With transition-state theory on ωB97M-V//r2SCAN+rVV10 with a CCSD(T) cluster correction, we obtain for the reaction GeH4(g) + Cl* → H* + GeH3Cl(g) (exchange with a surface group; the two bonds swap partners) at a surface Si atom on Cl-terminated Si(001)-(2×1) under −1.5% in-plane strain (surface cell area 2.29 nm²) (remark: not checked against measurements) a log10 of the rate of crossing the barrier in s⁻¹ (from the gas at 1 Torr, per free site, 400 °C) of -10.1, a log10 of the rate of crossing the barrier in s⁻¹ (from the gas at 1 Torr, per free site, 600 °C) of -7.1, a log10 of the rate of crossing the barrier in s⁻¹ (from the gas at 1 Torr, per free site, 800 °C) of -5.1 and a log10 of the rate of crossing the barrier in s⁻¹ (from the gas at 1 Torr, per free site, 1000 °C) of -3.7.
With transition-state theory on HSE06-D3(BJ)//r2SCAN+rVV10 with a CCSD(T) cluster correction, we obtain for the reaction O-H* + SiMeCl3 → O-SiMeCl2* + HCl (first ligand exchange) on α-cristobalite SiO2(101) with 4.9 single silanols per nm² (1.63 nm² cell) (remark: r2SCAN+rVV10 missed its lab check on barriers) a log10 of the rate of crossing the barrier in s⁻¹ (from the gas at 1 Torr, per free site, 100 °C) of -5.6, a log10 of the rate of crossing the barrier in s⁻¹ (from the gas at 1 Torr, per free site, 200 °C) of -4.4, a log10 of the rate of crossing the barrier in s⁻¹ (from the gas at 1 Torr, per free site, 300 °C) of -3.5, a log10 of the rate of crossing the barrier in s⁻¹ (from the gas at 1 Torr, per free site, 400 °C) of -2.9, a log10 of the rate constant of crossing the barrier in s⁻¹ (from the adsorbed state, 100 °C) of -1.2 and a log10 of the rate constant of crossing the barrier in s⁻¹ (from the adsorbed state, 200 °C) of 1.5.
With transition-state theory on r2SCAN+rVV10, we obtain for the reaction SiH4(g) → SiH3* + H* (dissociative adsorption) at the two atoms of one dimer (bare Ge and bare Ge) on otherwise H-covered Si(001)-2×1 (2.36 nm² cell) (remark: this method missed its lab check on barriers) a log10 of the rate of crossing the barrier in s⁻¹ (from the gas at 1 Torr, per free site, 400 °C) of 1.5, a log10 of the rate of crossing the barrier in s⁻¹ (from the gas at 1 Torr, per free site, 600 °C) of 2.0, a log10 of the rate of crossing the barrier in s⁻¹ (from the gas at 1 Torr, per free site, 800 °C) of 2.3, a log10 of the rate of crossing the barrier in s⁻¹ (from the gas at 1 Torr, per free site, 1000 °C) of 2.5, a log10 of the rate constant of crossing the barrier in s⁻¹ (from the adsorbed state, 400 °C) of 8.6 and a log10 of the rate constant of crossing the barrier in s⁻¹ (from the adsorbed state, 600 °C) of 9.4.
With transition-state theory on rev-vdW-DF2//r2SCAN+rVV10, we obtain for the ligand transfer F* + AlCl(CH3)2 → Cl* + AlF(CH3)2, which hands Cl to a top Ca atom (originally bonded to 7 F) on CaF2(111) (surface unit cell of 1.52 nm²) (remark: r2SCAN+rVV10 missed its lab check on barriers; a higher saddle may lie on the way; a lower path may exist; the products lie above the transition state) a log10 of the rate of crossing the barrier in s⁻¹ (from the gas at 1 Torr, per free site, 350 °C) of 4.0, a log10 of the rate constant of crossing the barrier in s⁻¹ (from the adsorbed state, 150 °C) of 2.4, a log10 of the rate constant of crossing the barrier in s⁻¹ (from the adsorbed state, 250 °C) of 4.4 and a log10 of the rate constant of crossing the barrier in s⁻¹ (from the adsorbed state, 350 °C) of 5.7.
With transition-state theory on rev-vdW-DF2//r2SCAN+rVV10, we obtain for the reaction N2(g) → N2* (addition to dangling bonds; one N atom bonds to each site) at an atom of a step's edge and the lower terrace's nearest (bare Si and bare C) on otherwise hydrogen-terminated 4H-SiC(000-1) surface with steps one bilayer high (surface cell area 2.62 nm²) (remark: r2SCAN+rVV10 missed its lab check on barriers; a barrierless path may exist) a log10 of the rate of crossing the barrier in s⁻¹ (from the gas at 1 Torr, per free site, 1100 °C) of 4.6, a log10 of the rate of crossing the barrier in s⁻¹ (from the gas at 1 Torr, per free site, 1350 °C) of 4.6 and a log10 of the rate of crossing the barrier in s⁻¹ (from the gas at 1 Torr, per free site, 1600 °C) of 4.7.
With transition-state theory on HSE06-D3(BJ)//r2SCAN+rVV10, we obtain for the etch step (*Ge)2(*GeBr)GeBr + Br2(g) → (*Ge)2GeBr2 + *GeBr2 (Br2 breaking the Ge-Ge dimer bond) on germanium (100) surface in the 2×1 reconstruction with one bromine atom at each end of every dimer (1.28 nm² supercell) (remark: r2SCAN+rVV10 missed its lab check on barriers; a lower path may exist) a log10 of the rate of crossing the barrier in s⁻¹ (from the gas at 1 Torr, per free site, 25 °C) of -4.5, a log10 of the rate of crossing the barrier in s⁻¹ (from the gas at 1 Torr, per free site, 250 °C) of -1.7, a log10 of the rate of crossing the barrier in s⁻¹ (from the gas at 1 Torr, per free site, 600 °C) of 0.0, a log10 of the rate constant of crossing the barrier in s⁻¹ (from the adsorbed state, 25 °C) of 1.5, a log10 of the rate constant of crossing the barrier in s⁻¹ (from the adsorbed state, 250 °C) of 6.1 and a log10 of the rate constant of crossing the barrier in s⁻¹ (from the adsorbed state, 600 °C) of 8.5.
With transition-state theory on RPBE//r2SCAN+rVV10, we obtain for the etch step *ZnF + HF(g) → *ZnF-F + H (on 1 O) (HF splitting its H-F bond) on fluorinated wurtzite ZnO(0001), with 5.6 bridging F per nm² (at a site with one O that starts bonded to Zn at 1.93, Zn at 1.93, Zn at 1.93 and Zn at 1.98 Å, 1.08 nm² cell) (remark: not checked against measurements; a barrierless path may exist; the polar slab has an unscreened field) a log10 of the rate of crossing the barrier in s⁻¹ (from the gas at 1 Torr, per free site, 250 °C) of -4.9, a log10 of the rate of crossing the barrier in s⁻¹ (from the gas at 1 Torr, per free site, 600 °C) of -1.8, a log10 of the rate constant of crossing the barrier in s⁻¹ (from the adsorbed state, 25 °C) of -10.2, a log10 of the rate constant of crossing the barrier in s⁻¹ (from the adsorbed state, 250 °C) of -0.2 and a log10 of the rate constant of crossing the barrier in s⁻¹ (from the adsorbed state, 600 °C) of 5.2.
With transition-state theory on RPBE//r2SCAN+rVV10, we obtain for the reaction Ge2H6(g) → GeH3* + GeH3* (dissociative adsorption; GeH3 goes to the Ga atom and GeH3 to the Si atom) at the two atoms of one dimer (bare Si and bare Ga) on otherwise H-covered Si(001)-2×1 (2.36 nm² cell) (remark: r2SCAN+rVV10 missed its lab check on barriers) a log10 of the rate of crossing the barrier in s⁻¹ (from the gas at 1 Torr, per free site, 400 °C) of -4.0, a log10 of the rate of crossing the barrier in s⁻¹ (from the gas at 1 Torr, per free site, 600 °C) of -2.5, a log10 of the rate of crossing the barrier in s⁻¹ (from the gas at 1 Torr, per free site, 800 °C) of -1.6 and a log10 of the rate of crossing the barrier in s⁻¹ (from the gas at 1 Torr, per free site, 1000 °C) of -0.9.
Calculations on the etch step SF6(g) → 3 F (each on 1 Ru) + SF3 (near the surface, with no covalent bond to it), where the SF3 is held as a cation (SF6 breaking its S-F bond) on adsorbate-free Ru(0001) (surface unit cell of 1.01 nm²) with transition-state theory on r2SCAN+rVV10 (remark: not checked against measurements) yield a log10 of the rate of crossing the barrier in s⁻¹ (from the gas at 1 Torr, per free site, 250 °C) of 4.4, a log10 of the rate of crossing the barrier in s⁻¹ (from the gas at 1 Torr, per free site, 600 °C) of 4.3, a log10 of the rate constant of crossing the barrier in s⁻¹ (from the adsorbed state, 25 °C) of 10.6 and a log10 of the rate constant of crossing the barrier in s⁻¹ (from the adsorbed state, 250 °C) of 11.7.
With transition-state theory on HSE06-D3(BJ)//r2SCAN+rVV10, we obtain for the ligand transfer F* + BCl3 → Cl* + BFCl2, which hands Cl to a top Al atom (originally bonded to 3 O and 3 F; already with 2 Cl in place of as many F) on fluorinated α-Al2O3(0001) with 15.3 F/nm² (surface unit cell of 1.37 nm²) (remark: r2SCAN+rVV10 missed its lab check on barriers; a lower path may exist; a surface atom is also pulled from its site) a log10 of the rate of crossing the barrier in s⁻¹ (from the gas at 1 Torr, per free site, 150 °C) of -16.8, a log10 of the rate of crossing the barrier in s⁻¹ (from the gas at 1 Torr, per free site, 250 °C) of -12.7, a log10 of the rate of crossing the barrier in s⁻¹ (from the gas at 1 Torr, per free site, 350 °C) of -9.9, a log10 of the rate constant of crossing the barrier in s⁻¹ (from the adsorbed state, 150 °C) of -10.6, a log10 of the rate constant of crossing the barrier in s⁻¹ (from the adsorbed state, 250 °C) of -5.7 and a log10 of the rate constant of crossing the barrier in s⁻¹ (from the adsorbed state, 350 °C) of -2.5.
Calculations on the reaction SiH2Cl2(g) → SiH2Cl* + Cl* (dissociative adsorption) at the two atoms of one dimer (bare Si and bare Si) on otherwise H-covered Si(001)-2×1, with one As atom in the nearest like top site that isn't bonded to the site (no H on As, 2.36 nm² cell) with transition-state theory on rev-vdW-DF2//r2SCAN+rVV10 (remark: r2SCAN+rVV10 missed its lab check on barriers) yield a log10 of the rate of crossing the barrier in s⁻¹ (from the gas at 1 Torr, per free site, 400 °C) of 3.0, a log10 of the rate of crossing the barrier in s⁻¹ (from the gas at 1 Torr, per free site, 600 °C) of 2.7, a log10 of the rate of crossing the barrier in s⁻¹ (from the gas at 1 Torr, per free site, 800 °C) of 2.5, a log10 of the rate of crossing the barrier in s⁻¹ (from the gas at 1 Torr, per free site, 1000 °C) of 2.4, a log10 of the rate constant of crossing the barrier in s⁻¹ (from the adsorbed state, 400 °C) of 11.2 and a log10 of the rate constant of crossing the barrier in s⁻¹ (from the adsorbed state, 600 °C) of 11.3.
With transition-state theory on rev-vdW-DF2//r2SCAN+rVV10, we obtain for the reaction GeH4(g) → GeH3* + H* (dissociative adsorption) at the two atoms of one dimer (bare Si and bare Si) on clean Si(001)-(2×1) with a single substitutional P in the top layer, at the nearest equivalent site not directly bonded to the reaction site (surface cell area 2.36 nm²) (remark: r2SCAN+rVV10 missed its lab check on barriers) a log10 of the rate of crossing the barrier in s⁻¹ (from the gas at 1 Torr, per free site, 400 °C) of 2.4, a log10 of the rate of crossing the barrier in s⁻¹ (from the gas at 1 Torr, per free site, 600 °C) of 2.6, a log10 of the rate of crossing the barrier in s⁻¹ (from the gas at 1 Torr, per free site, 800 °C) of 2.7, a log10 of the rate of crossing the barrier in s⁻¹ (from the gas at 1 Torr, per free site, 1000 °C) of 2.8, a log10 of the rate constant of crossing the barrier in s⁻¹ (from the adsorbed state, 400 °C) of 9.7 and a log10 of the rate constant of crossing the barrier in s⁻¹ (from the adsorbed state, 600 °C) of 10.2.
With transition-state theory on r2SCAN+rVV10, we obtain for the reaction GeH4(g) + Cl* → H* + GeH3Cl(g) (exchange with a surface group; the two bonds swap partners) at a surface Si atom on Cl-terminated Si0.75Ge0.25(001)-(2×1) at the in-plane lattice parameter of Si (−1.0% strain) (surface cell area 2.36 nm²) (remark: not checked against measurements; one random arrangement of the alloy) a log10 of the rate of crossing the barrier in s⁻¹ (from the gas at 1 Torr, per free site, 400 °C) of -8.5, a log10 of the rate of crossing the barrier in s⁻¹ (from the gas at 1 Torr, per free site, 600 °C) of -5.8, a log10 of the rate of crossing the barrier in s⁻¹ (from the gas at 1 Torr, per free site, 800 °C) of -4.1 and a log10 of the rate of crossing the barrier in s⁻¹ (from the gas at 1 Torr, per free site, 1000 °C) of -2.8.
Calculations on the reaction PH3(g) → PH2* + H* (dissociative adsorption) at the two atoms of one dimer (bare As and bare As) on pristine GaAs(001) c(4×4)β (central dimer of the block, 1.28 nm² surface cell) with transition-state theory on r2SCAN+rVV10 (remark: this method missed its lab check on barriers) yield a log10 of the rate of crossing the barrier in s⁻¹ (from the gas at 1 Torr, per free site, 400 °C) of -9.5, a log10 of the rate of crossing the barrier in s⁻¹ (from the gas at 1 Torr, per free site, 550 °C) of -7.2, a log10 of the rate of crossing the barrier in s⁻¹ (from the gas at 1 Torr, per free site, 700 °C) of -5.6, a log10 of the rate constant of crossing the barrier in s⁻¹ (from the adsorbed state, 400 °C) of -2.0 and a log10 of the rate constant of crossing the barrier in s⁻¹ (from the adsorbed state, 550 °C) of 0.5.
Calculations on the etch step HF(g) → F (on 1 Ti) + H (on 1 O) (HF splitting its H-F bond, starting over Ti and O) on fluorinated anatase TiO2(001), with 4.7 terminal F per nm² (surface unit cell of 1.28 nm²) with transition-state theory on rev-vdW-DF2//r2SCAN+rVV10 (remark: not checked against measurements) yield a log10 of the rate of crossing the barrier in s⁻¹ (from the gas at 1 Torr, per free site, 250 °C) of 4.8 and a log10 of the rate of crossing the barrier in s⁻¹ (from the gas at 1 Torr, per free site, 600 °C) of 4.2.
Calculations on the ligand transfer F* + HCl → Cl* + HF, which hands Cl to a top Hf atom (originally bonded to 5 F and 1 O) on amorphous HfO2 (6.7 F nm⁻²) (surface unit cell of 1.19 nm²) with transition-state theory on rev-vdW-DF2//r2SCAN+rVV10 (remark: r2SCAN+rVV10 missed its lab check on barriers; a lower path may exist; one patch of a glass that a learned potential made; the barrier may be largely the molecule's release from another site; the products lie above the transition state; the surface is metastable, as it has a lower form) yield a log10 of the rate of crossing the barrier in s⁻¹ (from the gas at 1 Torr, per free site, 150 °C) of 1.8, a log10 of the rate of crossing the barrier in s⁻¹ (from the gas at 1 Torr, per free site, 250 °C) of 1.9 and a log10 of the rate of crossing the barrier in s⁻¹ (from the gas at 1 Torr, per free site, 350 °C) of 2.0.
With transition-state theory on rev-vdW-DF2//r2SCAN+rVV10, we obtain for the reaction N-AlMeCl* + NH3 → N-AlCl(NH2)* + CH4 (co-reactant's ligand exchange; following N-H* + AlMe2Cl → N-AlMeCl* + CH4; the grafted Al is bonded to one N and one NH2 of the surface) on AlN(10-10) with adsorbed NH2 (one per top Al) and H (one per top N) (surface cell area 0.93 nm²) (remark: r2SCAN+rVV10 missed its lab check on barriers) a log10 of the rate of crossing the barrier in s⁻¹ (from the gas at 1 Torr, per free site, 100 °C) of -12.6, a log10 of the rate of crossing the barrier in s⁻¹ (from the gas at 1 Torr, per free site, 200 °C) of -9.3, a log10 of the rate of crossing the barrier in s⁻¹ (from the gas at 1 Torr, per free site, 300 °C) of -7.2, a log10 of the rate of crossing the barrier in s⁻¹ (from the gas at 1 Torr, per free site, 400 °C) of -5.7, a log10 of the rate constant of crossing the barrier in s⁻¹ (from the adsorbed state, 100 °C) of -5.9 and a log10 of the rate constant of crossing the barrier in s⁻¹ (from the adsorbed state, 200 °C) of -1.9.
Calculations on the reaction Si2H6(g) → SiH3* + SiH3* (dissociative adsorption; SiH3 goes to the In atom and SiH3 to the P atom) at two top atoms that surface each other across a trough (bare In and bare P) on clean InP(110) surface (1.47 nm² surface cell) with transition-state theory on RPBE//r2SCAN+rVV10 (remark: r2SCAN+rVV10 missed its lab check on barriers) yield a log10 of the rate of crossing the barrier in s⁻¹ (from the gas at 1 Torr, per free site, 400 °C) of -7.5, a log10 of the rate of crossing the barrier in s⁻¹ (from the gas at 1 Torr, per free site, 550 °C) of -5.8 and a log10 of the rate of crossing the barrier in s⁻¹ (from the gas at 1 Torr, per free site, 700 °C) of -4.6.
With transition-state theory on rev-vdW-DF2//r2SCAN+rVV10, we obtain for the reaction O-ZnEt* + H2O → O-Zn(OH)* + C2H6 (co-reactant's ligand exchange; following O-H* + ZnEt2 → O-ZnEt* + C2H6; the grafted Zn is bonded to one O and one OH of the surface) on hydroxylated In2O3 (bixbyite) (111), 3.4 bridging OH/nm^2 (surface cell area 1.78 nm²) (remark: r2SCAN+rVV10 missed its lab check on barriers) a log10 of the rate of crossing the barrier in s⁻¹ (from the gas at 1 Torr, per free site, 100 °C) of -3.8, a log10 of the rate of crossing the barrier in s⁻¹ (from the gas at 1 Torr, per free site, 200 °C) of -2.6, a log10 of the rate of crossing the barrier in s⁻¹ (from the gas at 1 Torr, per free site, 300 °C) of -1.9, a log10 of the rate of crossing the barrier in s⁻¹ (from the gas at 1 Torr, per free site, 400 °C) of -1.4, a log10 of the rate constant of crossing the barrier in s⁻¹ (from the adsorbed state, 100 °C) of -3.7 and a log10 of the rate constant of crossing the barrier in s⁻¹ (from the adsorbed state, 200 °C) of -0.2.
With transition-state theory on RPBE//r2SCAN+rVV10, we obtain for the etch step (*N)2(*NH)Si(OH) + HF(g) → (*N)2(*NH)SiF + H2O(g) (HF replacing OH) on β-Si3N4(0001) with 6.0 NH2 and 6.0 NH per nm² (1.50 nm² cell) (remark: r2SCAN+rVV10 missed its lab check on barriers) a log10 of the rate of crossing the barrier in s⁻¹ (from the gas at 1 Torr, per free site, 250 °C) of -11.9, a log10 of the rate of crossing the barrier in s⁻¹ (from the gas at 1 Torr, per free site, 600 °C) of -6.2, a log10 of the rate constant of crossing the barrier in s⁻¹ (from the adsorbed state, 25 °C) of -19.8, a log10 of the rate constant of crossing the barrier in s⁻¹ (from the adsorbed state, 250 °C) of -6.1 and a log10 of the rate constant of crossing the barrier in s⁻¹ (from the adsorbed state, 600 °C) of 1.1.
Calculations on the ligand transfer F* + SiCl4 → Cl* + SiFCl3, which hands Cl to a top La atom (originally bonded to 9 F; already with 2 Cl in place of as many F) on LaF3(0001) (surface unit cell of 1.33 nm²) with transition-state theory on rev-vdW-DF2//r2SCAN+rVV10 (remark: r2SCAN+rVV10 missed its lab check on barriers; a higher saddle may lie on the way; other bonds change too) yield a log10 of the rate of crossing the barrier in s⁻¹ (from the gas at 1 Torr, per free site, 150 °C) of -2.3, a log10 of the rate of crossing the barrier in s⁻¹ (from the gas at 1 Torr, per free site, 250 °C) of -1.7, a log10 of the rate of crossing the barrier in s⁻¹ (from the gas at 1 Torr, per free site, 350 °C) of -1.2, a log10 of the rate constant of crossing the barrier in s⁻¹ (from the adsorbed state, 150 °C) of 3.5, a log10 of the rate constant of crossing the barrier in s⁻¹ (from the adsorbed state, 250 °C) of 5.1 and a log10 of the rate constant of crossing the barrier in s⁻¹ (from the adsorbed state, 350 °C) of 6.2.
With transition-state theory on r2SCAN+rVV10, we obtain for the reaction In(CH3)3(g) + H* → In(CH3)2* + CH4(g) (exchange with a surface group; the molecule's C atom bonds to the surface group's H atom, and the rest of the molecule stays on the surface) at a surface N adatom on H-covered GaN(0001)-(2×2) surface with N adatoms (surface cell area 1.05 nm²) (remark: not checked against measurements) a log10 of the rate of crossing the barrier in s⁻¹ (from the gas at 1 Torr, per free site, 700 °C) of -1.2, a log10 of the rate of crossing the barrier in s⁻¹ (from the gas at 1 Torr, per free site, 900 °C) of -0.8, a log10 of the rate of crossing the barrier in s⁻¹ (from the gas at 1 Torr, per free site, 1100 °C) of -0.5, a log10 of the rate constant of crossing the barrier in s⁻¹ (from the adsorbed state, 700 °C) of 5.7, a log10 of the rate constant of crossing the barrier in s⁻¹ (from the adsorbed state, 900 °C) of 6.8 and a log10 of the rate constant of crossing the barrier in s⁻¹ (from the adsorbed state, 1100 °C) of 7.6.